Calculated properties

1. bare InN(10-10) surface, neutral B atom on In's site, periodic surface cell, 1.61 nm²: r2SCAN+rVV10 average distance from the boron atom in the uppermost atomic layer to the host atoms bonded to it 1.52 Å, average B–host bond length for B in the second atomic layer 1.65 Å, mean B–host bond length with B two atomic layers below the topmost layer 1.67 Å, average B bond length to host neighbours, 4th atomic layer 1.67 Å, average B–host bond length for B in the sixth atomic layer 1.68 Å